DFT results

Within r²SCAN ΔSCF on r²SCAN+rVV10 geometries, a surface Al atom (bonded to 4 N, and to Al of the adsorbate; 1.0 Å below the adsorbate-free surface's top heavy atom) beside reacted AlMe2Cl (split into CH3AlCl (on Al and N) and CH3 (on Al)) on bare AlN(10-10) (coverage 1.08 per nm²) (remark: its lab check passed, but had no case like this; other products may be lower) is found to have an Al 2p3/2 binding energy shift relative to the substrate peak of 0.17 eV, an initial-state term of ΔE_B(Al 2p3/2) relative to the substrate line of 0.13 eV and a screening component of the substrate-referenced aluminum 2p3/2 binding-energy shift of 0.04 eV.
A surface Al atom (bonded to 5 O, and to O of the adsorbate; 2.0 Å below the adsorbate-free surface's top heavy atom) beside intact adsorbed RuCpEt(CO)2 on amorphous Al2O3 with 7.2 OH per nm² (coverage 0.90 per nm²) was studied in HSE06 ΔSCF on r²SCAN+rVV10 geometries (remark: its lab check passed, but had no case like this; one small patch, and a learned potential made the glass; the surface is metastable, as it has a lower form), where its Al 2p3/2 binding energy shift relative to the substrate peak equals 0.87 eV.
Within r²SCAN ΔSCF on r²SCAN+rVV10 geometries, a surface Al atom (bonded to 6 Ru and 3 Al, and to Ti of the adsorbate; 0.2 Å below the adsorbate-free surface's top heavy atom; one of 2 alike) beside intact adsorbed TiI4 on pristine RuAl(110) (coverage 1.00 per nm²) (remark: its lab check passed, but had no case like this; partly dissociated, with a bond stretched by over 18%; at best metastable, as a reacted form is lower) is found to have an Al 2p3/2 binding energy shift relative to the substrate peak of -0.09 eV, an initial-state term of ΔE_B(Al 2p3/2) relative to the substrate line of 0.07 eV and a screening component of the substrate-referenced aluminum 2p3/2 binding-energy shift of -0.16 eV.